Computed values

formula & space group & system & theory & result \\
\hline
LaNTeZn & #33 & gap: HSE06, wavelength: 589, thickness: 500 & r2SCAN & theoretical Kane energy at the minimum direct band gap 0.02 eV \\
Heusler AlCo$_2$Nb & #225 & - & PBE & theoretical E$_{gap}$ 0.00 eV \\
HOSeY & #156 & - & r2SCAN+rVV10 & theoretical density 5.22 g/cc; cohesive energy E$_c$ 5.22 eV atom⁻¹ \\
NOsRe$_3$ & #187 & - & r2SCAN & magnetic moment per atom 0.00 Bohr magnetons per atom \\
NaPZn & #129 & - & DD-r2SCANH with spin-orbit coupling & theoretical E$_{gap}$ 1.86 eV \\
CaO$_7$W$_2$ & #149 & - & HSE06 & formation energy per atom -2.39 eV atom⁻¹ \\
O$_{12}$Pb$_2$Th$_5$ & #139 & - & r2SCAN & ε$_∞$ (r2SCAN) 4.88 \\
AlF$_4$H & #146 & - & r2SCAN & cell volume per atom 12.6 Å³/atom \\
O$_8$P$_2$SiSr & #12 & - & r2SCAN & cell volume per atom 11.7 Å³/atom \\
As$_2$Fe$_2$O$_7$Sr$_8$ & #166 & - & r2SCAN & cell volume per atom 18.0 Å³/atom \\
FeK$_3$O$_9$Te$_2$ & #194 & - & r2SCAN & theoretical density 4.80 g/cc; energy above the lowest-energy combination of other phases 7 meV/atom; cohesive energy E$_c$ 4.00 eV atom⁻¹ \\
K$_4$P$_3$TlZn & #174 & - & r2SCAN & magnetic moment per atom 0.00 Bohr magnetons per atom \\
CaO$_8$Ta$_2$Th & #3 & - & r2SCAN & formation energy per atom -3.49 eV atom⁻¹ \\
AgLi$_2$O$_2$ & #12 & - & HSE06 & largest site-resolved magnetic moment 0.45 μ_B; volume magnetization μ$_{0M}$ 0.00 T; FM stabilisation energy against the most favourable competing order -8 meV per magnetic atom \\
B$_2$NiRh$_5$Sc$_2$ & #127 & - & r2SCAN & magnetic moment per atom 0.17 Bohr magnetons per atom \\
scheelite-type KO$_4$Re & - & - & DD-r2SCANH with spin-orbit coupling & DD-r2SCANH minimum direct gap minus fundamental gap 0.00 eV \\